Simulation summary

Calculations on zinc germanate (I-42d) with rigid-ion Morse (force field) yield an elastic constant C44 of 67.91 GPa, a Voigt-Reuss-Hill Poisson ratio ν_VRH of 0.361, a polycrystalline longitudinal sound velocity of 5.890 km s⁻¹, a transverse acoustic velocity vT in polycrystalline form of 2.750 km s⁻¹ and a Debye temperature derived from elastic moduli of 402.2 K.